DFT results

gaseous RhH2I(CO)3 by ωB97X-D3(BJ) => dipole moment 4.13 D
gaseous Mo(N(CH3)2)3(OSiH3) by ωB97X-D3(BJ) => dipole moment 2.41 D
gaseous RhH(PF3)2 by ωB97X-D3(BJ) => dipole moment 2.06 D
gaseous TiCl4(NH3), name: amminetetrachlorotitanium by ωB97M-V without VV10//ωB97X-D3(BJ) => dipole moment 4.97 D
He–Te pair (neutral atoms, isolated), for the lowest state found, signed by the polarity of the tellurium end by scalar-relativistic r2SCAN => dipole moment (2.4 Å apart) -0.49 D, dipole moment (2.6 Å apart) -0.33 D, dipole moment (2.8 Å apart) -0.22 D, dipole moment (3 Å apart) -0.14 D
gaseous PtH(CH3O)(CH3)2 by ωB97X-D3(BJ) => dipole moment 1.95 D
gaseous ZnH(OH), name: hydrido(hydroxo)zinc by ωB97M-V without VV10//ωB97X-D3(BJ) => dipole moment 1.49 D
gaseous AlH3(NH3), name: amminetrihydridoaluminium by ωB97M-V without VV10//ωB97X-D3(BJ) => dipole moment 5.40 D
gaseous O2 by PBE0-D3(BJ) => dipole moment 0.00 D, HOMO energy -8.87 eV, calculated HOMO-LUMO gap 6.10 eV, zero-point energy 10.2 kJ/mol, standard entropy at 298 K 205 J/(mol K)
gaseous CH3C(CH2)NC(CH3)NC(CH3)CH3 by PBE0-D3(BJ) => dipole moment 3.20 D, HOMO energy -6.13 eV, calculated HOMO-LUMO gap 5.71 eV, zero-point energy 543.3 kJ/mol, standard entropy at 298 K 452 J/(mol K)
gaseous SiMe2(vinyl), name: dimethyl(vinyl)silicon by ωB97M-V without VV10//ωB97X-D3(BJ) => dipole moment 0.62 D
gaseous Y(SH), name: (sulfanyl)yttrium by ωB97M-V without VV10//ωB97X-D3(BJ) => dipole moment 2.68 D
gaseous Ru(CO)4, name: tetracarbonylruthenium by ωB97M-V without VV10//ωB97X-D3(BJ) => dipole moment 1.24 D
gaseous SiMe3(NMe2), name: (dimethylamino)trimethylsilane (DMATMS) by ωB97M-V without VV10//ωB97X-D3(BJ) => dipole moment 0.26 D
Si–Re pair (neutral atoms, isolated), for the lowest state found, signed by the polarity of the rhenium end by scalar-relativistic r2SCAN => dipole moment (0.25 Å apart) 1.03 D, dipole moment (0.3 Å apart) -0.20 D, dipole moment (0.35 Å apart) -1.18 D, dipole moment (0.4 Å apart) -0.98 D, dipole moment (0.45 Å apart) -0.51 D, dipole moment (0.5 Å apart) 1.58 D
gaseous SiHBrI2, name: bromodiiodosilane by ωB97M-V without VV10//ωB97X-D3(BJ) => dipole moment 0.52 D
gaseous Mg(hmds)2, hmds: bis(trimethylsilyl)amido by PBE0-D3(BJ) => dipole moment 0.43 D, HOMO energy -6.63 eV, calculated HOMO-LUMO gap 6.06 eV, zero-point energy 1194.1 kJ/mol, standard entropy at 298 K 901 J/(mol K), harmonic wavenumber of the strongest infrared band 1083 cm-1
an isolated pair of neutral Si and Kr atoms, lowest electronic state found, positive if the Kr end is positive by scalar-relativistic r2SCAN => dipole moment (0.2 Å apart) 2.08 D, dipole moment (0.25 Å apart) 1.01 D, dipole moment (0.3 Å apart) 0.38 D, dipole moment (0.35 Å apart) 0.29 D, dipole moment (0.4 Å apart) 0.59 D, dipole moment (0.45 Å apart) 0.89 D
gaseous PtO2, name: platinum dioxide by ωB97M-V without VV10//ωB97X-D3(BJ) => dipole moment 0.00 D
gaseous WCl2 by PBE0-D3(BJ) (remark: a ground state's spin is unsure) => dipole moment 1.43 D, HOMO energy -6.08 eV, calculated HOMO-LUMO gap 2.79 eV, zero-point energy 5.1 kJ/mol, standard entropy at 298 K 319 J/(mol K), harmonic wavenumber of the strongest infrared band 397 cm-1
gaseous RuH(SiH3)(CO)3 by ωB97X-D3(BJ) => dipole moment 2.18 D
gaseous BMe2(SiMe3) by PBE0-D3(BJ) => dipole moment 0.38 D, HOMO energy -6.87 eV, calculated HOMO-LUMO gap 5.89 eV, zero-point energy 491.8 kJ/mol, standard entropy at 298 K 458 J/(mol K), harmonic wavenumber of the strongest infrared band 871 cm-1
an isolated pair of neutral Be and Ag atoms, lowest electronic state found, positive if the Ag end is positive by scalar-relativistic r2SCAN => dipole moment (0.4 Å apart) -1.42 D, dipole moment (0.45 Å apart) -1.60 D, dipole moment (0.5 Å apart) -1.80 D, dipole moment (0.6 Å apart) -2.61 D, dipole moment (0.7 Å apart) -4.04 D, dipole moment (0.8 Å apart) -1.18 D
Cd–Re pair (neutral atoms, isolated), for the lowest state found, signed by the polarity of the rhenium end by scalar-relativistic r2SCAN => dipole moment (0.9 Å apart) 0.82 D, dipole moment (1 Å apart) 1.18 D, dipole moment (1.1 Å apart) 1.54 D, dipole moment (1.2 Å apart) 1.63 D, dipole moment (1.3 Å apart) 1.30 D, dipole moment (1.4 Å apart) 0.78 D